Calculated properties

With LDA on r²SCAN+rVV10 geometries, we obtain for a suspended 6-cation-layer-thick TiO2 membrane cut parallel to the (101) plane of anatase (I41/amd) (unterminated 2×1 slab cell, 39 Å², 1 Hf replacing Ti, dopants in the middle of the slab) (remark: not checked against measurements) a solution energy (taking up monoclinic HfO2 and giving off rutile TiO2) of 0.519 eV per Hf and a magnitude of the change on doping in the vacuum-level step of 0.08 eV.
Calculations on an unsupported 6-cation-layer slab model of the (111) surface of cubic fluorite CeO2 (Fm-3m) (p(1×2), clean surfaces, 1 Hf on Ce sites per 102 Å², dopants in the top cation layer) with one-shot HSE06 on r²SCAN+rVV10 orbitals and geometries (remark: not checked against measurements) yield a solution energy (taking up monoclinic HfO2 and giving off fluorite CeO2) of 1.015 eV per Hf.